- Sn$_3$S$_2$Se$_4$ (space group R3, no. 146): RPBE+D3(BJ) hole mass (harmonic mean over directions) 0.596 m_e
- Ta4NbVN6 (space group P-6): PET-OMAD-S (machine-learned potential) volume 10.9 Å³/atom
- TiCoZn$_2$ (space group Fm$\bar{3}$m, no. 225): MACE-MPA-0 (machine-learned potential) (remark: without LO-TO splitting) highest zone-center phonon 252 cm-1
- TlSe-type TlInSe$_2$: HSE06@PBE calculated band gap 1.12 eV [experiment: band gap 1.1 eV]